[GGA-PBE] ruthenium niobium oxide RuNbO4 (No. 65), (100) facet, thickness t = 13.0 Å: density of states within about 0.2 eV of the Fermi level = 0.697 states/eV per atom
[GGA-PBEsol] Zr3SiO8 (Cmmm), Sb substituting for Zr (site 2 of 2), 1 in 6 (remark: doubtful): net spin moment of the cell = 0.258 μB, largest spin moment on one atom = 0.061 μB
[GGA-PBE] aluminum trichloride (AlCl3), nanosheet: lattice constant a = 6.028 Å, mean distance to the nearest neighbour = 2.345 Å, height between the outermost atoms = 2.677 Å, mean distance from Cl to its 2 nearest neighbours = 2.345 Å
[rSCAN] Al1 As3 In5 P2 Sb1 (No. 1): calculated band gap = 0.52 eV